Calculations on MnSeS [P3m1] (3 + 3 superlattice) with r2SCAN+rVV10 yield a N(E) within ~0.4 eV of E$_F$ of 0.251 states/eV per atom, a spin polarization near the Fermi level of 71.93 % and a highest spin magnetic moment among all atomic sites of 3.311 μ_B.

Calculations on orthorhombic AgCu$_2$ [Cmcm] with optB88-vdW yield a N(E) within ~0.4 eV of E$_F$ of 0.295 states/eV per atom.

With DFT (PBEsol), we obtain for trigonal HfVSe$_4$ [P$\bar{3}$m1] a N(E) within ~0.4 eV of E$_F$ of 0.487 states/eV per atom, a spin polarization near the Fermi level of 68.63 % and a highest spin magnetic moment among all atomic sites of 1.659 μ_B.

Calculations on CaLaSe2 [P4/mmm] with WC yield a N(E) within ~0.4 eV of E$_F$ of 0.362 states/eV per atom.

Calculations on orthorhombic SrMg$_2$Au [Cmcm] with DFT-LDA yield a N(E) within ~0.4 eV of E$_F$ of 0.543 states/eV per atom.

With DFT (r2SCAN), we obtain for RuRhCo [Pmm2] a N(E) within ~0.4 eV of E$_F$ of 1.028 states/eV per atom, a spin polarization near the Fermi level of -26.62 % and a highest spin magnetic moment among all atomic sites of 2.061 μ_B.

With DFT (r2SCAN), we obtain for tetragonal Lu$_6$InPbC$_2$ [P4/mmm] ((2+2) SL) a N(E) within ~0.4 eV of E$_F$ of 0.276 states/eV per atom.

Calculations on tetragonal Sc$_4$Ru$_2$LiCu [P4/nmm] ((2+2) SL) with DFT (PBEsol) yield a N(E) within ~0.4 eV of E$_F$ of 0.580 states/eV per atom, a shear modulus (VRH average) of 39.97 GPa, a modulus of elasticity (Hill average) of 107.0 GPa, a Poisson's ratio (Voigt–Reuss–Hill average) of 0.338, a polycrystalline longitudinal elastic wave velocity v$_l$ of 5.348 km s⁻¹ and a speed of sound (shear waves, polycrystal) of 2.645 km s⁻¹.

Calculations on tetragonal Ba$_2$SnPbO$_6$ [P4/mmm] ((1+1) SL) with r2SCAN+rVV10 yield a N(E) within ~0.4 eV of E$_F$ of 0.176 states/eV per atom.

Calculations on orthorhombic Y$_2$CrFeIn [Pmma] ((2+2) SL) with DFT (PBEsol) yield a N(E) within ~0.4 eV of E$_F$ of 1.034 states/eV per atom, a shear modulus (VRH average) of 32.06 GPa, a modulus of elasticity (Hill average) of 85.31 GPa, a Poisson's ratio (Voigt–Reuss–Hill average) of 0.330, a polycrystalline longitudinal elastic wave velocity v$_l$ of 4.414 km s⁻¹ and a speed of sound (shear waves, polycrystal) of 2.221 km s⁻¹.

Calculations on tetragonal Zr$_2$PtCo$_3$Ge$_4$ [P$\bar{4}$m2] with DFT (PBEsol) yield a N(E) within ~0.4 eV of E$_F$ of 0.557 states/eV per atom.

Calculations on orthorhombic Sr$_2$LiAgIn$_4$Sn$_2$ [Amm2] ((1+1) SL) with DFT (PBEsol) yield a N(E) within ~0.4 eV of E$_F$ of 0.251 states/eV per atom.

With hybrid DFT (HSE06), we obtain for Ta2NiRh [P2/m] (2 + 2 superlattice) a N(E) within ~0.4 eV of E$_F$ of 0.606 states/eV per atom.

With BLYP, we obtain for tetragonal PbZr$_3$ [I4/mmm] a N(E) within ~0.4 eV of E$_F$ of 1.196 states/eV per atom.

With DFT (r2SCAN), we obtain for tetragonal Fe$_2$Pt$_2$NiAuCu$_2$ [P$\bar{4}$m2] ((1+1) SL) a N(E) within ~0.4 eV of E$_F$ of 0.413 states/eV per atom, a spin polarization near the Fermi level of -42.69 % and a highest spin magnetic moment among all atomic sites of 3.322 μ_B.

Calculations on CrTi2HfC2N2 [Cm] (2 + 2 superlattice) with DFT (r2SCAN) yield a N(E) within ~0.4 eV of E$_F$ of 0.211 states/eV per atom, a spin polarization near the Fermi level of -28.17 % and a highest spin magnetic moment among all atomic sites of 2.436 μ_B.

Calculations on orthorhombic Nb$_2$NiPtGe$_2$ [Pmc2$_1$] ((1+1) SL) with DFT (r2SCAN) yield a N(E) within ~0.4 eV of E$_F$ of 0.579 states/eV per atom.

Calculations on tetragonal TaRh [P4/mmm] with DFT (PBEsol) yield a N(E) within ~0.4 eV of E$_F$ of 0.759 states/eV per atom, a shear modulus (VRH average) of 94.61 GPa, a modulus of elasticity (Hill average) of 253.4 GPa, a stiffness matrix element C11 of 426.6 GPa, a stiffness matrix element C12 of 156.1 GPa and a stiffness matrix element C13 of 192.9 GPa.

With WC, we obtain for hexagonal TiAlB$_4$ [P6/mmm] ((1+1) SL) a N(E) within ~0.4 eV of E$_F$ of 0.239 states/eV per atom.

Calculations on Ta4W2TiAl [P4/mmm] (2 + 2 superlattice) with r2SCAN+SOC yield a N(E) within ~0.4 eV of E$_F$ of 0.881 states/eV per atom.

With LDA (VWN), we obtain for tetragonal Zr$_2$PdPtCu$_2$In$_2$ [P$\bar{4}$m2] ((1+1) SL) a N(E) within ~0.4 eV of E$_F$ of 0.439 states/eV per atom.

Calculations on orthorhombic MoWRhCo [Pmmm] ((1+1) SL) with DFT (PBEsol) yield a N(E) within ~0.4 eV of E$_F$ of 0.754 states/eV per atom.

Calculations on tetragonal SrCaMg$_2$Cu$_4$ [P4/mmm] ((1+1) SL) with SCAN+rVV10 yield a N(E) within ~0.4 eV of E$_F$ of 0.418 states/eV per atom.

Calculations on SnSb [Pmna] (4 + 4 superlattice) with DFT-LDA yield a N(E) within ~0.4 eV of E$_F$ of 0.465 states/eV per atom.